Computed values

crystal, space group, functional, result
TaRhCuGa, #216, r2SCAN shifted to the HSE06 gap, direct optical absorption coefficient α at λ = 589 nm 85 per μm; ideal PCE at 0.5 μm absorber thickness (direct transitions only) 3.9 %
Ba2Mg16Zn, #160, DFT (r2SCAN), density of states at the Fermi energy 0.49 per eV per atom
LiSrNpO5, #15, hybrid DFT (HSE06), calculated VBM–CBM gap 3.06 eV
NiPd3Sn6, #14, DFT (r2SCAN), Sn 5p orbital occupancy per atom 2.5; centre of gravity of the occupied Sn 5p states with respect to the Fermi energy -3.34 eV